Computed values

Au1 Mo1 [Pm-3m]; WC (remark: doubtful: it includes the strain energy of another functional's geometry); enthalpy of mixing ΔH_mix with respect to pure Im-3m molybdenum and Im-3m gold: 555.3 meV atom⁻¹
Au3 Mo1 [Fm-3m]; EAM (force field) (remark: not the ground state; doubtful: the cell and its end members may not have kept one structure); enthalpy of mixing ΔH_mix with respect to pure Im-3m molybdenum and Im-3m gold: 178.4 meV atom⁻¹
Mo3Au [Fm-3m]; MACE-MPA-0 (machine-learned potential) (remark: doubtful: the cell and its end members may not have kept one structure); enthalpy of mixing ΔH_mix with respect to pure Im-3m molybdenum and Im-3m gold: 414.5 meV atom⁻¹